Simulation summary

## Sb on Sn's site beside a vacancy of S in free-standing monolayer 1T-SnS2
rev-vdW-DF2 results
remark: such values missed their lab check
(2+/+) level relative to the valence band maximum: -0.60 eV
(2+/+) level's depth below the conduction band minimum: 2.08 eV
position of the +2/+1 defect transition level relative to E$_{vac}$: -7.54 eV
(+/0) level relative to the valence band maximum: 1.12 eV
(+/0) level's depth below the conduction band minimum: 0.36 eV
position of the +1/0 defect transition level relative to E$_{vac}$: -5.82 eV

## zinc-blende InP, interstitial hydrogen complexed with interstitial hydrogen, most stable configuration of each charge state
DFT-r2SCAN results
remark: the pair may not be bound; one charge would lose its carrier to a band
(2+/0) level relative to the valence band maximum: -0.08 eV
pressure dependence of the (+2/0) level above E$_V$, d(E$_T$ − E$_V$)/dP: -73 meV/GPa
rate of change with pressure of E$_C$ − E$_T$ for the (+2/0) level: 158 meV/GPa